Computed values

| formula | system | method | remark | monolayer height, measured from the uncoated surface's highest atom to the molecules' highest atom with H omitted [Å] |
|---|---|---|---|---|
| clean AlN(10$\bar{1}$0) surface | ordered monolayer of the thiol C11H22S (R-SH → RS* + H*, R = undec-10-enyl, H* on a surface anion), molecular coverage 2.59 nm⁻², 2 per periodic cell | rev-vdW-DF2 | this kind of calculation missed its lab check | 8.4 |
| clean TiC(100) surface | ordered monolayer of the thiol C6H6S (R-SH → RS* + ½ H2, R = phenyl), molecular coverage 4.29 nm⁻², 2 per periodic cell | rev-vdW-DF2 | this kind of calculation missed its lab check | 5.4 |
| pristine (110) surface of rutile SnO$_2$ | ordered monolayer of the sulfonic acid C8H18O3S (R-SO3H → RSO3* + H*, R = octyl, H* on a surface anion), molecular coverage 4.66 nm⁻², 2 per periodic cell | rev-vdW-DF2 | this kind of calculation missed its lab check; sensitive to the slab's thickness; not every molecule is bonded to the surface | 10.9 |